First-principles data

According to HSE06-D3//r2SCAN+rVV10, O on the clean (-111) surface of monoclinic HfO2 (coverage of 0.76 × 10¹⁴ cm⁻²) (remark: not checked against measurements) has an E_ads (negative for stable adsorption) of -2.49 eV and an adsorption energy E_ads, with ½ E(O2) as the adsorbate reference of 0.23 eV.
At the HSE06 on r2SCAN geometries level, an O atom (bonded to 2 In, 1 Ga and 1 Zn; 3.39 Å from the defect) at an O vacancy holding one H (charge -1; as H on metal; the missing O was bonded to 2 In and 2 Zn; nearest metals Zn at 1.6 Å, In at 1.9 Å, Zn at 2.3 Å, In at 2.8 Å and Zn at 3.5 Å) in amorphous mixed oxide of indium, gallium and zinc in the atomic proportions 1:1:2 (remark: such values missed their lab check; a learned potential made the glass; metals trap two of the electrons, and in HSE06 such forms are almost never as stable as charge +1) shows a ¹⁷O C_Q of 4.66 MHz.
At the transition-state theory on r2SCAN+rVV10 level, the reaction Si-O + H2O → Si-OH + H-O of one molecule with one Si-O bond in amorphous Hf2Si2O5N2 (at one 1.7 Å bond picked as typical, with the attacked Si bonded to 3 O and 1 N, and the leaving O to 2 Si and 1 Hf at angles of 121° and 127° to the bond) (remark: not checked against measurements; a learned potential made the glass; other bonds change too; the search is unsure in glasses with a metal; no tunnelling or back reaction) shows a log10 per-bond rate (s⁻¹, equilibrated with 1 bar of gas, 400 °C) of -11.2 and a log10 per-bond rate (s⁻¹, equilibrated with 1 bar of gas, 900 °C) of -4.4.
According to HSE06-D3(BJ)//r2SCAN+rVV10, the etch reaction ZnCl2(s) + 2 HNMe2(g) → Zn(NMe2)2(g) + 2 HCl(g) of periodic bulk crystal of ZnCl2 (Pna21) (remark: only r2SCAN+rVV10 has a lab check's verdict) has a net reaction energy per atom removed of 4.25 eV.